First-principles data

- orthorhombic Al9Nb2Y3 [Immm, No. 71]: r2SCAN EFG tensor eigenvalue Vzz for Nb 9.26 ×10²¹ V/m², EFG asymmetry parameter η at the Nb site 0.55, Nb NQCC (absolute value) 71.7 MHz, Nb NQR frequency ν_NQR (highest line) 11.6 MHz
- ZnV2O6 [Amm2]: r2SCAN EFG tensor eigenvalue Vzz for Zn -1.67 ×10²¹ V/m², EFG asymmetry parameter η at the Zn site 0.87, Zn NQCC (absolute value) 4.93 MHz, Zn NQR frequency ν_NQR (highest line) 1.33 MHz